Calculated properties

* yttrium scandium indium nitride YScInN3 in #129, neutral Y monovacancy (VY), 48-atom cell: r2SCAN mean outward shift of the defect site's first shell of neighbours 0.129 Å, largest shift of a host atom 0.272 Å
* Hf-Zr-Ga-Bi compound Hf3Zr3GaBi2 in #189, (10-10) slab, 6.6 Å film: PBEsol calculated band gap 0.0 eV
* iridium diboride in #59: MACE-MPA-0 (machine-learned potential) (remark: doubtful: it relaxed to a cell whose proportions differ from the given one's by over 8%) volume 9 Å³ per atom
* Y-Pd-Al compound YPd2Al3 in #191, Cd substituting for Al (CdAl), 1 in 18: PBEsol density of states within about 0.4 eV of the Fermi level 0.434 states/eV per atom
* Ge6HfSi2TiW2 in #5: mBEEF (remark: doubtful: it includes the strain energy of another functional's geometry) formation energy -0.1 eV per atom
* scandium zinc oxide Sc2Zn2O5 in #164, (10-10) slab, 8.3 Å film: HSE06 surface energy 1.2 J/m²
* NbMo2Al8, (100) film, about 14 Å thick (on the ordered crystal's own axes), with Ti for the outermost Al: HISS work function 3.6 eV
* Pd-Pt-Al compound PdPt9Al6 in #8, close pair: r2SCAN lattice constant a 10.84 Å, lattice constant b 7.961 Å, lattice constant c 10.75 Å, shortest distance between the two Pd atoms 2.728 Å
* zirconium nickel silicide ZrNi2Si2 in #129, (100) slab, 5.7 Å film: r2SCAN work function 4.6 eV
* CaCu2GeSe4 (100) surface in #121, 9.1 Å film: HSE12s calculated band gap 1.9 eV
* lead hexafluorozirconate, (110) thin film, about 9 Å thick, with Cl for the outermost F: HSE03 electron affinity 3.3 eV
* CuCd2GaTe3S in Cm: r2SCAN formation energy -0.5 eV per atom
* B2 NiAl in Pm-3m, Ag substituting for Al, 1 in 16: LAK (remark: doubtful: it includes the strain energy of another functional's geometry) substitution energy 2.3 eV
* bismuth orthosilicate in #220, Hf substituting for Bi (HfBi), 1 in 8: PBEsol net spin moment of the cell 1 μB, largest spin moment on one atom 0.056 μB
* Fe2Zr3Si4 in C2/m, (010) surface, 5.8 Å film: HSE06 (remark: doubtful: it includes the strain energy of another functional's geometry) surface energy 1.4 J/m²
* VCuZn6 in P4/mmm, neutral Zn-on-V antisite, 32-atom cell, from the pure elements: MACE-MPA-0 (machine-learned potential) (remark: doubtful: it relaxed to a cell whose proportions differ from the given one's by over 8%) formation energy 0.2 eV
* SrHN in Pnma, (010) surface, 9.7 Å film: PBEsol surface energy 0.8 J/m²
* Cs2TcBr4I2 in I4/mmm: PBEsol density of states within about 0.2 eV of the Fermi level 1.325 states/eV per atom, shear modulus (Hill average) 6.13 GPa, Young's modulus (Hill average) 15.92 GPa, elastic constant C11 21.93 GPa, elastic constant C12 7.70 GPa, elastic constant C13 11.03 GPa
* Ag-Cu compound Ag5Cu4 in #69, (010) slab, 6.1 Å film: optPBE-vdW work function 4.6 eV
* Al3NP2 in #44, O substituting for N (ON), 1 in 9: LDA (remark: doubtful: it includes the strain energy of another functional's geometry) substitution energy -1.7 eV
* Hf-Pd-Sn compound HfPd9Sn2 in #123, As substituting for Sn (AsSn), 1 in 4: WC (remark: doubtful: it includes the strain energy of another functional's geometry) substitution energy 1.4 eV
* Mn-Fe-Co-Ni compound MnFeCo3Ni3 in #12: PBEsol+DMFT largest lasting moment of a d shell in the paramagnet 2.917 μB, largest instantaneous moment of a d shell 3.239 μB
* Hf-Ti-Ga compound Hf2TiGa2 in #127, (100) slab, 10.4 Å film: r2SCAN work function 4.0 eV
* Sc3As2 in Pnma, neutral As vacancy (7-fold site), 40-atom cell, As-rich: r2SCAN formation energy 4.5 eV